HSE12s run on Zr2NbAg, film with its surfaces parallel to the (110) planes, thickness ≈ 7 Å, Li substituted for the outermost Ag finished: DOS within ~0.2 eV of E_F = 1.190 states/eV per atom